First-principles data

Formula  Space group  Case  Functional  Remark  Result
GeSi3C3Sn  P3m1  -  MACE-MPA-0 (machine-learned potential)  doubtful: it includes the strain energy of another functional's geometry  ΔE_f 0.00 eV per atom
BiSbTe3  -  2D form  DFT-PBEsol  -  conduction band minimum below the vacuum level 4.39 eV
SnS2 (tin(IV) sulfide)  -  2D form, +1% equibiaxial in-plane strain  TPSS  -  directional harmonic mean hole mass ⟨1/m_h*⟩⁻¹ 0.491 m_0; ΔE vs. the undeformed cell 1.568 meV/atom; average in-plane stress (tensile positive) 0.835 N/m
VNiCu  Imm2  -  DFT-PBEsol  -  mass per unit volume 8.430 g/cm³; mean NN distance 2.484 Å; lattice parameter a 2.502 Å; b-axis lattice constant 3.627 Å; c-axis length 7.517 Å; average Cu-site bond length (12 nearest neighbors) 2.525 Å